Computed values

## hexagonal Y$_{2}$RuFe$_{3}$ in #194
PBEsol results
density of states within about 0.4 eV of the Fermi level: 1.075 states/eV per atom
spin polarisation near the Fermi level: -18.16 %
largest spin moment on one atom: 1.739 μB

## CoNi3Cu4 in P-4m2
r²SCAN results
density of states within about 0.4 eV of the Fermi level: 0.810 states/eV per atom
spin polarisation near the Fermi level: -57.79 %
largest spin moment on one atom: 1.958 μB

## orthorhombic SnSi$_{11}$ in #21, neutral fluorine interstitial defect (F$_\text{i}$), 24-atom simulation cell, Sn-rich chemical potentials
LDA results
remark: doubtful: it includes the strain energy of another functional's geometry
formation energy: -2.28 eV

## tetragonal Ru$_{2}$NiB$_{2}$ in #127, neutral hydrogen interstitial defect (H$_\text{i}$), 40-atom host supercell, chemical potentials taken from the elemental phases
HSE06 results
remark: doubtful: it includes the strain energy of another functional's geometry
formation energy: 0.39 eV

## (001)-oriented tetragonal SrMg$_{4}$Ag$_{2}$ surface in #136, 11.4 Å thick
PBEsol results
remark: doubtful
density of states within about 0.2 eV of the Fermi level: 0.484 states/eV per atom

## (100)-oriented triclinic InSb$_{2}$Se surface in #2, 8.0 Å thick
HSE06 results
electron affinity: 4.36 eV

## KAsF6 in C2/m
HSE06 results
theoretical smallest direct gap: 8.359 eV

## monoclinic GdBiO$_{3}$ in #8
PBEsol+SOC results
net magnetic moment: 1.39 μB per atom